Calculated properties

compound, case, functional, remark, 0/-1 CTL relative to the In0.5Ga0.5As VBM [eV], -1/-2 CTL relative to the In0.5Ga0.5As VBM [eV]
"As dangling-bond defect (backbonds to one As, one Ga and one In) with the dangling-bond As exchanged for Se, near the interface of Al2O3 on As-terminated In0.5Ga0.5As(001)", "depth 1.3 Å in In0.5Ga0.5As from interface 2, between its lower As-terminated (001) face and Al2O3", TASK, one site in one model; a metastable level in HSE06; the same calculation in HSE06 missed its lab check, 0.64, 0.50